Calculated properties

orthorhombic SnPbS₃ (space group Cmcm); HLE17; orientationally averaged effective hole mass (harmonic average): 0.742 m0